Calculated properties

Nb2WMo2 (space group Fmm2); PW91; density of states within about 0.4 eV of the Fermi level: 0.637 states/eV per atom
HfW2Ti5C8 (space group C2/m), neutral Ti vacancy (site 1 of 3), 32-atom cell; GGA-PBE; density of states within about 0.4 eV of the Fermi level: 0.294 states/eV per atom
NbVW2 (space group P2/m); AM05; density of states within about 0.4 eV of the Fermi level: 0.791 states/eV per atom
Ti2TaNbV2N6 (space group C2); r²SCAN; density of states within about 0.4 eV of the Fermi level: 0.528 states/eV per atom; energy of mixing from TiNbVN3 and TiTaVN3 in the Imm2 structure: -2.324 meV/atom
MgSnAs2 (space group R3m), Te substituting for As (next to 3 Mg and 1 Sn), 1 in 14; PBE+D3(BJ); density of states within about 0.4 eV of the Fermi level: 0.133 states/eV per atom
ordered Hf0.5Ti0.5Se2 (space group P-3m1), Cl at the Se position (Cl_Se) (next to 3 Hf), Cl doping level: 6.25%; rev-vdW-DF2; density of states within about 0.4 eV of the Fermi level: 0.362 states/eV per atom
NbWTe4 (space group P-6m2), neutral W on the Te site (W_Te) (next to 3 Nb), 24-site supercell; rev-vdW-DF2; density of states within about 0.4 eV of the Fermi level: 0.274 states/eV per atom
HfWO4 (space group P-1), Nb at the W position (Nb_W), Nb doping level: 25%; r²SCAN; density of states within about 0.4 eV of the Fermi level: 0.441 states/eV per atom
TaNbW2S8 (space group P1), Sc at the W position (Sc_W) (site 2 of 2), sublattice concentration 1/4; PBE+D3(BJ); density of states within about 0.4 eV of the Fermi level: 0.452 states/eV per atom
WC-type NbN; r²SCAN+rVV10; density of states within about 0.4 eV of the Fermi level: 0.104 states/eV per atom
MnPtSb (space group F-43m); GGA-PBEsol; density of states within about 0.4 eV of the Fermi level: 0.320 states/eV per atom; spin polarisation near the Fermi level: 58.73 %; largest spin moment on one atom: 3.938 μB; vs experiment: ordered moment = 4.02 μB (half-Heusler, for Mn, spin moment only, XMCD sum rules)
IrO2 (space group P42/mnm), Ga substituting for Ir, 1 in 8; LDA; density of states within about 0.4 eV of the Fermi level: 0.446 states/eV per atom